Computed values

We ran DFT (PBEsol) on monoclinic TaNbO5 [C2/m] and found that its calculated widest gap near the Fermi level is 1.789 eV and its calculated gap between filled and empty levels is 1.789 eV.